DFT results

compound	case	method	remark	result
a-InGaZnO (In:Ga:Zn = 5:1:3)	Zn atom (neighbours O at 1.90, 1.91, 2.02 and 2.04 Å; nearest metal Zn at 2.86 Å; 2.56 Å from the defect) at interstitial H (charge +1; as a hydroxyl; nearest metals Zn at 2.3 Å, Zn at 2.4 Å, Zn at 2.6 Å, In at 2.8 Å and Zn at 3.0 Å)	HSE06 on r2SCAN geometries	such values missed their lab check; a learned potential made the glass	quadrupole coupling C_Q of ⁶⁷Zn -21.8 MHz; field-gradient asymmetry η 0.59
amorphous In-Zn oxide (In:Zn = 1:5)	Zn atom (neighbours O at 1.83, 1.86 and 1.95 Å; nearest metal Zn at 2.95 Å; 2.75 Å from the defect) at interstitial H (charge +1; as a hydroxyl; nearest metals Zn at 2.2 Å, Zn at 2.3 Å, Zn at 2.5 Å, Zn at 2.8 Å and Zn at 2.9 Å)	LAK on r2SCAN geometries	such values missed their lab check; a learned potential made the glass	quadrupole coupling C_Q of ⁶⁷Zn 59.0 MHz; field-gradient asymmetry η 0.37
a-GaZnO (Ga:Zn = 1:2)	Zn atom (bonded to 4 O; to 5 O without the defect; 3.90 Å from the defect) at an O vacancy holding one H (charge +1; as H on metal; the missing O was bonded to 1 Ga and 3 Zn; nearest metals Ga at 1.8 Å, Zn at 2.0 Å, Zn at 2.3 Å, Zn at 3.1 Å and Ga at 3.4 Å)	LAK on r2SCAN geometries	such values missed their lab check; a learned potential made the glass; includes a lasting rearrangement of the glass	quadrupole coupling C_Q of ⁶⁷Zn -17.1 MHz
a-InGaZnO (In:Ga:Zn = 2:1:3)	Zn atom (bonded to 4 O; 3.66 Å from the defect) at an O vacancy (charge +2; the missing O was bonded to 1 In, 1 Ga and 2 Zn; nearest metals Zn at 2.1 Å, Zn at 2.3 Å, In at 2.4 Å, Ga at 2.4 Å and Zn at 3.3 Å)	DFT-r2SCAN	such values missed their lab check; a learned potential made the glass	quadrupole coupling C_Q of ⁶⁷Zn 15.9 MHz; field-gradient asymmetry η 0.80